RaAgF$_{6}$ (R-3m, no. 166) by r2SCAN meta-GGA => interband ε$_{2}$ at 0.5 eV 0.05, interband ε$_{2}$ at 0.75 eV 0.00, interband ε$_{2}$ at 1 eV 0.00, interband ε$_{2}$ at 1.25 eV 0.00, interband ε$_{2}$ at 1.5 eV 0.03, interband ε$_{2}$ at 2 eV 0.37
CaNi$_{3}$ (R-3m, no. 166) by r2SCAN meta-GGA => logarithmic derivative of the magnetic moment with respect to volume 1.60, modulus of hydrostatic compression 115 GPa
Ti$_{2}$Te (C2/m, no. 12) by r2SCAN meta-GGA => logarithmic derivative of the magnetic moment with respect to volume 6.45, modulus of hydrostatic compression 70.7 GPa
La$_{2}$CuGe (P2$_{1}$/m, no. 11) by r2SCAN meta-GGA (remark: metallic, and in good metals electrons carry most of the heat) => bulk/shear modulus ratio 2.25, compressional wave velocity 3.62 km/s, transverse wave speed c$_{T}$ 1.92 km/s, average speed of sound 2.14 km/s, Debye temperature θ$_{D}$ 214 K, κ$_{ph}$,min 0.47 W m⁻¹ K⁻¹
MgNiAl5 (P4/mmm) by r2SCAN meta-GGA => plasma frequency 6.33 eV, Fermi-surface rms average of v$_{F}$ 8.95 ×10⁵ m/s, bulk resistivity × electron mean free path 11.5 ×10⁻¹⁶ Ω m², ħω_p,min 5.85 eV, ħω_p (max) 6.56 eV, resistivity × MFP along the best axis 10.9 ×10⁻¹⁶ Ω m²
Ba$_{6}$S$_{5}$F (C2/m, no. 12) by r²SCAN+rVV10 => Ba 5d PDOS at E$_{F}$ (states/eV/Ba atom) 0.42, S 3p PDOS at E$_{F}$ (states/eV/S atom) 0.019, F 2p PDOS at E$_{F}$ (states/eV/F atom) 0.009
C$_{2}$H$_{11}$N$_{2}$O$_{4}$P (P2$_{1}$/c, no. 14) by r²SCAN+rVV10 => effective mass of electrons 1.40 mₑ
KCd4AsP2 (R-3m) by r²SCAN+rVV10 => m$_{e}$* (DOS) 0.065 mₑ, electron effective density of states (Nc) at 300 K 4.1e+17 cm⁻³, energy separation to the next conduction band 0.68 eV, valence-band hole effective mass 0.49 mₑ, valence-band density-of-states effective mass 0.97 mₑ, hole effective density of states (Nv) at 300 K 2.4e+19 cm⁻³
KNa$_{2}$CuF$_{8}$ (P-1, no. 2) by r²SCAN shifted to the HSE06 gap => photon energy at which the direct absorption coefficient reaches 10 μm⁻¹ 1.99 eV, photovoltaic efficiency limit of a 0.5 μm film from direct optical transitions 18.2 %
RbTe$_{2}$F$_{9}$ (P-1, no. 2) by r²SCAN+rVV10 => Te–F nearest-neighbor distance 1.88 Å, Rb–F nearest-neighbor distance 2.80 Å
Rb$_{7}$NaZn$_{2}$O$_{6}$ (P-1, no. 2) by HSE06 hybrid DFT => computed band-gap energy 3.07 eV
Cs2AgF8 (C2/m) by r2SCAN meta-GGA => net spin moment 0.09 μ_B/atom